## Nb4Ni2In5 (P2/m)
DFT-r2SCAN results
Drude plasma frequency: 2.50 eV
rms electron group velocity at E_F: 3.08 ×10⁵ m/s
λ × ρ_0: 25.7 ×10⁻¹⁶ Ω m²
lowest plasma frequency ω_p: 2.30 eV
plasma frequency along the direction where it is highest: 2.71 eV
ρλ product along the best axis: 22.1 ×10⁻¹⁶ Ω m²

## Ra2GdOsO6 (Fm-3m, No. 225)
DFT-r2SCAN results
electron effective mass m*: 0.71 m0

## Eu5Ru2O12 (C2/m, No. 12)
DFT-r2SCAN results
energy offset ΔE to the next same-spin valence band: 0.06 eV

## K2Zr6O13 (C2/m, No. 12)
DFT-r2SCAN results
electron DOS effective mass: 4.7 m0
300 K effective density of conduction-band states N_C: 2.6e+20 cm^-3
energy of the next conduction band above the lowest one: 0.00 eV
effective mass of holes: 9.1 m0
density of states effective mass of holes: 13 m0
valence-band effective DOS at 300 K: 1.1e+21 cm^-3

## C14H26MnO20S2 (P-1, No. 2)
DFT-HSE06 results
calculated min. direct gap: 3.67 eV

## BaSr2RuO5 (Immm, No. 71)
DFT-r2SCAN results
unsigned quadrupole coupling constant (QCC) of Sr: 46.6 MHz
maximum strontium nuclear quadrupole resonance (NQR) frequency: 7.67 MHz
V_zz at the Ru nucleus: -9.89 ×10²¹ V/m²
asymmetry parameter η of the Ru EFG tensor: 0.39
unsigned quadrupole coupling constant (QCC) of Ru: 110 MHz
maximum ruthenium nuclear quadrupole resonance (NQR) frequency: 32.1 MHz

## As2S3 (Pnma, No. 62)
r2SCAN+rVV10 results
elastic constant C11: 27.8 GPa
elastic constant C12: 14.7 GPa
elastic constant C13: 15.3 GPa
elastic constant C22: 119 GPa
elastic constant C23: 22.6 GPa
elastic constant C33: 32.8 GPa

## CsK2SbS4 (I-42m, No. 121)
r2SCAN+rVV10 shifted to the HSE06 gap results
n_o(589 nm): 1.97
refractive index along the c axis at 589 nm: 1.94

## CrPa8S17 (C2/m, No. 12)
DFT-r2SCAN results
mean atomic volume: 22.3 Å^3/atom

## CrMn2SnN (P4/mmm, No. 123)
DFT-r2SCAN results
real part of the relative permittivity at 633 nm: 0.40
imaginary permittivity ε″ at 633 nm: 21

## Al10Si2O19 (Pm, No. 6)
DFT-r2SCAN results
electron DOS effective mass: 0.79 m0
300 K effective density of conduction-band states N_C: 1.8e+19 cm^-3
energy of the next conduction band above the lowest one: 1.02 eV
effective mass of holes: 4.8 m0
density of states effective mass of holes: 6.5 m0
valence-band effective DOS at 300 K: 4.2e+20 cm^-3

## Sm(OH)2Cl (Pnma)
DFT-HSE06 results
remark: 4f levels left out
calculated min. direct gap: 6.18 eV

## Cd2CoBr6 (P-31m, No. 162)
r2SCAN+U+rVV10 results
hull distance: 9 meV per atom
mass per unit volume: 5.11 g/cm3

## BaAg3In2 (Cmcm)
DFT-r2SCAN results
interband contribution to ε_2 at 3 eV: 9.2
interband contribution to ε_2 at 5 eV: 4.2

## Zr5CuBi3 (P63/mcm, No. 193)
DFT-r2SCAN results
shortest Zr–Cu distance: 2.70 Å
nearest-neighbour Zr–Zr distance: 2.95 Å
shortest Zr–Bi distance: 2.99 Å

## Li2AcPO (Cmcm, No. 63)
DFT-r2SCAN results
V_zz at the Li nucleus: -0.123 ×10²¹ V/m²
asymmetry parameter η of the Li EFG tensor: 0.21
unsigned quadrupole coupling constant (QCC) of Li: 0.119 MHz
maximum lithium nuclear quadrupole resonance (NQR) frequency: 0.060 MHz
V_zz at the Ac nucleus: 30.0 ×10²¹ V/m²
asymmetry parameter η of the Ac EFG tensor: 0.42

## BaPtAl4Ge2 (R-3m, No. 166)
DFT-r2SCAN results
total DOS at the Fermi energy calculated with SOC: 0.34 per eV per atom

## NaCrVCl6 (P-31c, No. 163)
r2SCAN+U shifted to the HSE06 gap results
calculated offset of the absorption onset above the band gap: 0.01 eV
direct absorption onset at α = 10 μm⁻¹: 2.04 eV
direct absorption coefficient at 589 nm: 26 per μm
ideal solar cell efficiency for a 0.5 μm thick absorber with direct absorption only: 8.8 %

## La2Co2Zn3 (C2/m)
DFT-r2SCAN results
remark: metallic, and in good metals electrons carry most of the heat
bulk/shear modulus ratio: 2.59
longitudinal sound velocity: 3.70 km/s
transverse sound velocity: 1.87 km/s
average sound velocity: 2.09 km/s
Debye temperature: 233 K
κ_min: 0.58 W/(m K)

## CoPt3 (P-6m2, No. 187)
DFT-r2SCAN results
DOS at the Fermi level: 0.99 per eV per atom

## Na2CdUSe4 (P2/m, No. 10)
r2SCAN+rVV10 results
m_e* along b: 2.5 m0
m_e* at 5° from a: 3.9 m0
electron effective mass at 5° from the normal to the ab plane: 18 m0

## Y3Zn2Al (P-3m1)
DFT-r2SCAN results
V_zz at the Al nucleus: -0.08 ×10²¹ V/m²
asymmetry parameter η of the Al EFG tensor: 0.00
unsigned quadrupole coupling constant (QCC) of Al: 0.287 MHz
maximum aluminum nuclear quadrupole resonance (NQR) frequency: 0.086 MHz

## NbFeSi (Cmcm, No. 63)
DFT-r2SCAN results
Drude plasma frequency: 2.52 eV
rms electron group velocity at E_F: 2.68 ×10⁵ m/s
λ × ρ_0: 22.8 ×10⁻¹⁶ Ω m²
lowest plasma frequency ω_p: 2.51 eV
plasma frequency along the direction where it is highest: 2.54 eV
ρλ product along the best axis: 22.4 ×10⁻¹⁶ Ω m²

## NiP (Cmc21)
DFT-r2SCAN results
real part of the relative permittivity at 633 nm: 0.57
imaginary permittivity ε″ at 633 nm: 21